* Cu2Al3 (P-3m1), Al on Cu's site paired with one Cu vacancy: r2SCAN (remark: not checked against measurements; a lower path may exist) saddle-point volume minus initial-state volume for a jump along c 1.9 Å3, Vineyard attempt frequency along c 390 THz, magnitude of the imaginary frequency at the saddle point along c 2.2 THz